Calculated properties

crystal, space group, system, theory, remark, result
FeZnGaGe, "P4_2nm, No. 102", -, r2SCAN, -, rigidity modulus 67 GPa; modulus of elasticity 161 GPa
HfZrTa4Nb4, "P4/m, No. 83", spin-orbit: if heavy, "Eliashberg theory (on r2SCAN's linear response, with PBEsol's spin-orbit correction)", -, "coherence length ξ of the defect-free superconductor 10 nm; relative spread of the superconducting gap over the Fermi surface (r2SCAN, with any SOC correction) 19 %; electron–phonon coupling constant times mean square phonon energy (r2SCAN, including any spin–orbit correction) 304 meV²"
Re3Ru4Pt, "P-6m2, No. 187", -, r2SCAN, -, rigidity modulus 215 GPa; modulus of elasticity 537 GPa
GePo, R3m, -, r2SCAN+rVV10, -, rigidity modulus 23 GPa; modulus of elasticity 57 GPa
lanthanum borate (LaBO3), "Pnma, No. 62", temperature: 300, "Boltzmann equation in PET-MAD, on a structure that the potential relaxed and DFT didn't", -, "average lattice thermal conductivity at 300 K from the Boltzmann transport equation with a machine-learned potential 3.34 W/mK; largest principal value of the lattice thermal conductivity tensor at 300 K (machine learning interatomic potential, phonon BTE) 3.64 W/mK; lowest principal lattice thermal conductivity (LTC) at 300 K from a phonon BTE calculation with a machine learning potential (MLP) 3.04 W/mK; ratio of largest to smallest principal lattice thermal conductivity at 300 K from the phonon Boltzmann equation with a machine-learnt potential 1.20; mean phonon thermal conductivity κph at 300 K for isotopically pure material (Boltzmann transport, machine-learned force field) 3.60 W/mK; average phonon broadening relative to mode frequency at 300 K from the BTE with a machine-learning force field 2.51 %"
Tl2Cd3Te4, "Pnma, No. 62", temperature: 300, Boltzmann equation in r2SCAN+rVV10, -, r2SCAN+vdW average phonon linewidth-to-frequency ratio at 300 K 8.3 %
NaCuIn2Te4, "I-4, No. 82", "temperature: 600, bands: hse06, carriers: holes, doping: 19", "AMSET without the carriers' screening of phonons (r2SCAN's bands fitted to HSE06's, with spin-orbit coupling)", -, "AMSET-predicted Seebeck coefficient α at nh = 10¹⁹ cm⁻³ and T = 600 K 398 uV/K; AMSET power factor S²σ at optimal hole doping at 600 K 13.7 μW/(cm K²); AMSET best-axis power factor S²σ at optimal hole doping at 600 K 13.9 μW/(cm K²); p-type power factor anisotropy at 600 K (AMSET, best-axis peak over worst-axis value at the same doping) 1.0; dimensionless figure of merit at 600 K, optimized over hole concentration, for an assumed phonon thermal conductivity 0.57"
LaNb7O19, "P1, No. 1", temperature: 300, r2SCAN, -, lattice thermal conductivity κL in the c direction at 300 K from the phonon BTE with the r2SCAN functional 2.15 W/mK
NaThAgAs2, "P3m1, No. 156", -, r2SCAN, -, formation energy per atom -0.88 eV/atom
Ga3AlSb2As2, "P-4m2, No. 115", carriers: holes, HSE06, -, smallest principal hole effective mass (HSE06) 0.18 m_e; mh* in the heaviest direction (HSE06) 0.47 m_e; assured hole density-of-states effective mass (HSE06) 0.21 m_e; Nv*K* for holes (HSE06) 0.9; assured hole Fermi surface complexity factor (HSE06) 0.9; smallest HSE06 direct gap between the top two valence bands near the band edge 0.15 eV
copper(II) hexafluorosilicate (CuSiF6), "P-1, No. 2", temperature: 300, Boltzmann equation in the hybrid HSE06, without scattering by spins, "average lattice thermal conductivity at 300 K from the Boltzmann transport equation (HSE06) 3.62 W/mK; HSE06 lattice thermal conductivity along the least conductive direction at 300 K 2.22 W/mK; κL,max/κL,min (HSE06, 300 K) 2.2"
Dy2Ge6O2Se7, "P-3m1, No. 164", -, r2SCAN+rVV10, -, formation energy per atom -1.12 eV/atom
GaGeAsSe, "P6_3mc, No. 186", -, HSE06, -, calculated lowest direct bandgap 1.47 eV
ZnGa2SnN4, I-4, -, r2SCAN, -, "κph,a (300 K, r2SCAN BTE) 62.96 W/mK; phonon thermal conductivity along b at 300 K from r²SCAN Boltzmann transport calculations 62.96 W/mK; lattice thermal conductivity κL in the c direction at 300 K from the phonon BTE with the r2SCAN functional 64.10 W/mK; thermal-conductivity-weighted median phonon mean free path at 300 K from r2SCAN BTE calculations 308.8 nm; isotopically pure average lattice thermal conductivity at 300 K (r2SCAN, BTE) 71.02 W/mK; fractional four-phonon contribution to the inverse lifetime of heat-carrying phonons at 300 K from Boltzmann transport theory at the r2SCAN level 3.6 %"
Bi2GeO5, "Cmc2_1, No. 36", (310) face, r2SCAN, -, surface energy σ 0.72 J/m²
ZrTiIr2Sb2, P-4m2, temperature: 300, r2SCAN, -, lattice thermal conductivity κL in the c direction at 300 K from the phonon BTE with the r2SCAN functional 14.05 W/mK
HgZnSn2P4, I-42m, temperature: 300, r2SCAN+rVV10, -, lattice thermal conductivity κL in the c direction at 300 K from the phonon BTE with the r2SCAN functional 7.72 W/mK
ScIrS3, "Pnma, No. 62", (101) face, r2SCAN, perhaps lowered by a distortion, surface energy σ 0.84 J/m²
CaTm5MgS8, "Immm, No. 71", -, r2SCAN, -, "minimum plasma frequency over polarization directions 4.14 eV; principal plasma energy ratio ħω_p,mid/ħω_p,max 0.98; flat-surface absorptance averaged over the solar spectrum 54 %; visible light transmittance of a film 200 nm thick 10 %; plasmonic figure of merit −ε′/ε″ at 555 nm 0.00; reflectance (555 nm) 7 %"
La2GaSbO7, "Imma, No. 74", temperature: 300, Boltzmann equation in r2SCAN, -, BTE-calculated mean phonon thermal conductivity κph at 300 K using the r²SCAN functional 3.32 W/mK; lattice thermal conductivity along the least conductive direction at 300 K (r2SCAN) 3.00 W/mK; κL anisotropy (max/min) at 300 K from the r²SCAN phonon BTE 1.26; average phonon linewidth-to-frequency ratio at 300 K from the Boltzmann transport equation with r2SCAN 3.60 %; off-diagonal share of the lattice thermal conductivity at 300 K from r2SCAN Boltzmann transport 16.00 %
NaLi2Ga9Sn3P12, "P3m1, No. 156", -, r2SCAN+rVV10, -, volumetric mass density 4.01 g cm⁻³; E_hull (compound itself excluded from the hull) 35 meV/atom; cohesive energy per atom 3.58 eV/atom
BeNiO2, "P3m1, No. 156", -, r2SCAN+U, -, formation energy per atom -1.95 eV/atom
LiSc2O3, "C2/m, No. 12", spin-orbit: if heavy, linear response in r2SCAN, -, electron-phonon interaction constant λ 0.80
BiRh2AsTe2, P21, -, r2SCAN+rVV10, -, cell volume per atom 21.6 Å^3/atom
Ti4VC4N, I4/m, -, r2SCAN, -, bulk modulus 269 GPa
GdTiMoO6, "P2_1/m, No. 11", -, r2SCAN+U, -, magnetization M 0.00 μ_B/atom
Be2Si2C3, "R3m, No. 160", -, HSE06, -, cell volume per atom 9.0 Å^3/atom
BeZnSnGeAs4, "I-4, No. 82", -, HSE06, -, calculated band gap 1.43 eV
Cs2CuCdInS4, Cc, -, r2SCAN, -, cell volume per atom 28.1 Å^3/atom
Li4Bi3, Immm, "wavelength: 633, thickness: 10", r2SCAN, -, a* 1; CIE 1976 colour parameter b* -1; C* value in CIELAB colour space 1; flat-surface absorptance averaged over the solar spectrum 33 %; visible light transmittance of a film 10 nm thick 39 %; spectral width of the hyperbolic region 1.63 eV
thallium metaphosphate (TlPO3), "P2_12_12_1, No. 19", -, r2SCAN, -, magnetization M 0.00 μ_B/atom
ZrCuSiAs-type LaMnAsO, -, temperature: 300, r2SCAN, -, fractional four-phonon contribution to the inverse lifetime of heat-carrying phonons at 300 K from Boltzmann transport theory at the r2SCAN level 6.0 %; thermal-conductivity-weighted median phonon mean free path at 300 K from r2SCAN BTE calculations 40.2 nm